MgHgZnTe3 (space group Imm2) by vdW-DF3-opt1 => calculated E$_g$^dir 0.578 eV
AgLa$_2$O$_3$H (space group Immm, No. 71) by WC => mean atomic volume 14.2 A^3/atom
Lu$_2$ScCuO$_6$ (space group P$\bar{1}$, No. 2) by DFT-PBEsol (remark: doubtful: two programs disagree under PBEsol) => median energy of optical transitions 3.790 eV
C$_4$H$_{12}$F$_4$O$_2$Se$_2$Sn$_2$ (space group P$\bar{1}$, No. 2), uniaxial strain ∥ [100]: +2.4% by PBEsol+D3(BJ) (remark: doubtful: the cell may not be fully relaxed) => reciprocal of the direction-averaged inverse hole effective mass 2.474 m₀
LaFCl2 (space group R3m), at 2 GPa by HSE06+D3 => mean atomic volume 22.6 A^3/atom
C$_{20}$H$_{16}$Br$_4$FeS$_8$Se$_8$ (space group P$\bar{1}$, No. 2), uniaxial strain ∥ [010]: -0.5% by rVV10 => cell parameter a 6.634 Å, b lattice parameter 8.081 Å, cell length c 33.30 Å, density 2.838 g/cm3, average nearest-neighbor distance 1.474 Å, shortest bond length from H to its first coordination sphere 1.091 Å
Cs$_2$SiH$_6$ (space group Fm$\bar{3}$m, No. 225), +2% [001] uniaxial strain, lateral dimensions fixed by DFT-PBEsol (remark: doubtful) => reciprocal of the direction-averaged inverse hole effective mass 1.657 m₀
Ba$_2$AgAu$_4$Sb$_3$ (space group P$\bar{4}$m2, No. 115), uniaxial strain ∥ [110]: +2.25% by DFT-r2SCAN => mean atomic volume 26.1 A^3/atom
Pb$_3$Sn$_2$ZnS$_6$ (space group C2/m, No. 12) by DFT-HSE06 => calculated E$_g$^dir 0.741 eV, reciprocal of the direction-averaged inverse hole effective mass 0.180 m₀
NaFeAlH6 (space group P312), +0.75% biaxial strain in the (0001) plane by PET-MAD-S 1.6 (machine-learned potential) => strain energy E$_s$ 0.577 meV/atom, average in-plane stress (tensile positive) 1.362 GPa
TiV3C3 (space group R3m) by PET-MAD-S 1.6 (machine-learned potential) => formation energy per atom -0.64 eV/atom
TiCo4Ga3 (space group Pmmm), on the lattice of MnCo4Ga3 by DFT-r2SCAN => magnetization M 0.23 Bohr magnetons per atom
As$_8$SeS$_5$ (space group C2/m, No. 12) by r²SCAN+D3(BJ) => density 4.620 g/cm3, average nearest-neighbor distance 2.515 Å, cell parameter a 26.41 Å, b lattice parameter 3.638 Å, cell length c 6.293 Å, β angle of the conventional unit cell 94.45 degrees
In$_2$SnO (space group P6$_3$/mmc, No. 194) by WC => DOS within ~0.2 eV of E$_F$ 0.350 states/eV per atom
Cu2ZnGeTe4 (space group I-42m), -0.5% biaxial strain in the (110) plane by DFT-r2SCAN => strain component in the direction normal to (110) 0.380 %
Sr$_2$BO$_3$Br (space group P321, No. 150) by DFT-r2SCAN => density 3.313 g/cm3, average nearest-neighbor distance 1.949 Å, cell parameter a 5.126 Å, cell length c 6.916 Å, mean Sr-site bond distance (CN = 3) 2.339 Å
PbGeSeO$_6$ (space group P312, No. 149), uniaxial strain ∥ [0001]: -1.5% by DFT (LDA) => mean atomic volume 12.4 A^3/atom
Cd$_4$OS$_3$ (space group Pmn2$_1$, No. 31), uniaxial strain ∥ [100]: -1.5% by DFT-r2SCAN => reciprocal of the direction-averaged inverse hole effective mass 0.381 m₀, strain energy E$_s$ 0.774 meV/atom, uniaxial stress σ (positive in tension) -0.730 GPa
TiBrI$_2$ (space group Ama2, No. 40) by PBEsol+DMFT => long-time d-shell moment in the paramagnet (maximum over sites) 0.821 Bohr magnetons, largest instantaneous d-shell moment m$_{inst}$ 1.532 Bohr magnetons, quasiparticle mass renormalisation 2.148
Ta$_2$MoGa$_2$ (space group P4/mbm, No. 127) by PET-OMAD-S (machine-learned potential) => bulk modulus B$_0$ 196 GPa
Pb2ZnNSb (space group P21/m) by SevenNet-0 (machine-learned potential) => bulk modulus B$_0$ 26 GPa
PdTlSe (space group C2/m, No. 12) by DFT-r2SCAN => formation energy per atom -0.40 eV/atom
BeCo$_2$Si (space group P4/mmm, No. 123) by DFT-PBEsol => DOS within ~0.2 eV of E$_F$ 0.413 states/eV per atom, mean Fermi speed 2.639 10⁵ m/s, G$_H$ 129.3 GPa, Hill Young's modulus E$_H$ 328.2 GPa, second-order elastic constant C$_{11}$ 352.2 GPa, second-order elastic constant C$_{12}$ 197.6 GPa
CaLaAg (space group I4mm, No. 107) by WC => calculated VBM–CBM gap 0.00 eV